DFT results

| Formula | Space group | Case | Method | Result |
|---|---|---|---|---|
| AgMg2InTe4 | I-42m | - | r2SCAN+rVV10, without spin-orbit coupling, averaged at 300 K, over all directions | ⟨mh*⟩ 0.78 m_e |
| monoclinic Ca2AgSi2 | C2/m | - | r2SCAN | bulk modulus K 59 GPa |
| α-La2S3 | - | (101) surface plane | r2SCAN | r2SCAN E_ads(H2, molecular) -0.22 eV |
| In7GaO12 | C2/c | - | an optimally tuned hybrid (PBE-based) | optimally tuned short-range exact-exchange fraction 22.2 %; Wannier function spread (tuning orbital) 1.38 Å² |